[r²SCAN] Cr solute at the (20-21)[1-210] symmetrical tilt grain boundary in hcp Ru, solute on the Ru site 2.2 Å away from the interface plane, boundary area of 0.72 nm² per solute atom (remark: this method missed its lab check): segregation energy from a substitutional site in bulk Ru (negative if bound) = -0.06 eV
[r²SCAN] P at the coincidence-site interface formed by Ru(0001) and wurtzite-type AlN(000-1) with N termination, Ru-site substitutional solute 1.0 Å off the interface plane, 1 solute per 0.76 nm², 4:3 surface-cell ratio, 30° in-plane rotation, AlN under 0.5% and 0.5% strain (remark: not checked against measurements; an idealized interface, with no sites tried inside the AlN): segregation energy from a substitutional site in bulk Ru (negative if bound) = -1.15 eV